1. Au4ZrMg3 (Im-3m, no. 229), in the Mg3ZrIr4 lattice: DFT-PBEsol DOS near EF (about ±0.2 eV) 0.508 states/eV per atom
2. ZnAu2LaSi2 (P-3m1, no. 164): DFT-PBEsol DOS near EF (about ±0.2 eV) 0.396 states/eV per atom, free-carrier plasma energy averaged over all directions 4.270 eV, ab-plane unscreened plasma frequency 4.074 eV, c-axis unscreened plasma energy 4.638 eV, (ρλ)_avg over directions 16.90 10⁻¹⁶ Ω m², ρλ perpendicular to the c-axis 19.09 10⁻¹⁶ Ω m²
3. TaTi2CN2 (Imm2, no. 44): optPBE-vdW DOS near EF (about ±0.2 eV) 0.393 states/eV per atom
4. ZnVNb2 (P4/mmm, no. 123): r2SCAN+rVV10 DOS near EF (about ±0.2 eV) 0.829 states/eV per atom, average band velocity magnitude at EF 3.374 10⁵ m/s
5. BiSnCuTe (R3m, no. 160): DFT (LDA) DOS near EF (about ±0.2 eV) 0.139 states/eV per atom
6. GaCo3Sc2 (R-3m, no. 166): DFT-PBEsol DOS near EF (about ±0.2 eV) 1.220 states/eV per atom, polycrystalline shear modulus in the Voigt-Reuss-Hill approximation 64.59 GPa, Hill-averaged Young's modulus 170.4 GPa, C11 261.1 GPa, C12 92.37 GPa, C13 112.6 GPa
7. Sc2Te (P63/mmc): DFT-PBEsol DOS near EF (about ±0.2 eV) 1.814 states/eV per atom, polycrystalline shear modulus in the Voigt-Reuss-Hill approximation 32.37 GPa, Hill-averaged Young's modulus 82.39 GPa, C11 87.57 GPa, C12 40.25 GPa, C13 40.20 GPa
8. Cu3Ni2Mg (P6/mmm, no. 191): WC DOS near EF (about ±0.2 eV) 0.530 states/eV per atom